When CoPdPt2 (R-3m) is calculated with r2SCAN, the CIELAB lightness L* is 86, the CIE 1976 a* coordinate is 2, the yellowness (b*) is 2 and the metric chroma C*ab is 3.